Crystal  Space group  Case  Method  Calculated bandgap energy [eV]  lab value
MoCo4Ga3  I4/mmm, #139  -  mBEEF  0.00  -
MgZn7S8  I-42m  -  PBE0-1/3  4.77  -
Ti9Zn3CN2  P-3m1  -  optPBE-vdW  0.00  -
V8CrMo  C2/m, #12  on the lattice of TaV8Mo  HISS  0.00  -
Y2Ru3Cu  R-3m  +3.6% biaxial strain in the (0001) plane  DFT-r2SCAN  0.00  -
TiTa4W5  P4/mmm, #123  -  WC  0.00  -
CoPd2  Immm, #71  spins up-up-down-down  DFT-r2SCAN  0.00  -
S  P21/c  -  M05-2X  6.02  S (orthorhombic, Fddd): band gap = 2.6 eV
HgSbAs  R3m  -  HSE12s  0.00  -
Mo2NiPt  Pmm2, #25  -  DFT-r2SCAN  0.00  -
La2PdCuO6  R-3, #148  +1% biaxial strain in the (0001) plane  WC  0.00  -
AlAg3  Pm-3m, #221  -  WC  0.00  -